Computed values

MgCdZnSe₃ (magnesium cadmium zinc selenide) (space group Imm2, no. 44) by HSE06 => computed band gap 2.28 eV
Nb2CuSi2 (space group Immm), (100) surface, 3.7 Å film by PET-OMAD-S (machine-learned potential) => surface energy 2.46 J/m²
Mn4FePtNi4 (space group P4/m), (110) surface, 18.8 Å film by PET-OMat-S (machine-learned potential) => surface energy 1.90 J/m²
MgAl2O4 (space group Cmcm), Zn substituting for Al, 1 in 20 by r2SCAN+rVV10 => net spin moment of the cell 1 μB, largest spin moment on one atom 0.288 μB
PtAu4Ag4 (space group I4/mmm) by PET-OMat-S (machine-learned potential) (remark: without LO-TO splitting) => top optical phonon 149 cm⁻¹
Y2TeSe (space group R3m) by r2SCAN => lattice constant a 4.111 Å, lattice constant c 21.79 Å
BaCu2Al (space group Pmmn) by PBEsol => volume 22.4 Å³ per atom
Ca₄LaSe₅ (calcium lanthanum selenide) (space group I4/mmm, no. 139), neutral Se-site vacancy (next to 2 Ca and 4 La), 30 atoms per supercell by LDA => density of states within about 0.4 eV of the Fermi level 0.255 states/eV per atom